Simulation summary

orthorhombic Hf0.5Zr0.5O2(100) on amorphous SiO2, added Al atom (bonded to 4 O at 1.83 to 1.96 Å and 1 Si at 2.53 Å; 1.5 Å into the orthorhombic Hf0.5Zr0.5O2 from the interface) at an O vacancy with 2 Al in place of Hf and Zr beside it (charge -2; 1.0 Å into the orthorhombic Hf0.5Zr0.5O2 from the interface) in a stack / hybrid DFT (HSE06) (remark: one small model of the interface; the alloy is an ordered stand-in) / Al IAO charge (ground state): 0.97 e
one Cl atom on defective freestanding ML 1H-WSe2 (single Se vacancy in the top plane), landing site on approach from below / r2SCAN+rVV10 / height h relative to the sheet's mid-plane (positive above): -4.17 Å / net atomic charge of Cl from Bader analysis: -0.44 e / local magnetic moment of Cl (PAW sphere): 0.33 Bohr magnetons / distance from the guest Cl to the nearest Se atom in the sheet: 2.59 Å / displacement of the most displaced sheet atom: 0.08 Å / net spin magnetisation: 1 Bohr magnetons
HF2⁻-mediated Si–Ge bond scission in the SiGe model cluster Si(OH)2F-GeH3 in water, with 3 extra explicit water molecules and 1 M etchant, via an associative route / r2SCAN-D4/SMD//B3LYP-D4 (remark: this method missed its lab check; ωB97M-V's barriers for Ge and SiGe are far above those from measured etch rates) / effective activation Gibbs energy at 25 °C (maximum rise above the lowest preceding minimum, reactants included): 35.3 kJ mol⁻¹ / lg(k/s⁻¹) per bond from Eyring theory at 25 °C and c(etchant) = 1 mol/L: 6.6
RuTi (space group Pm-3m), Nb migration by the vacancy mechanism, on Ru's site, paired with a vacancy of Ru / optB86b-vdW on r2SCAN geometries (remark: not checked against measurements; a structure wasn't relaxed in its final electronic state) / impurity–vacancy binding energy (positive if attractive): -0.09 eV